First-principles data

Q: What does r2SCAN+rVV10 give for BaThBr6 [R-3]?
A: The volume is 38.5 Å³ per atom.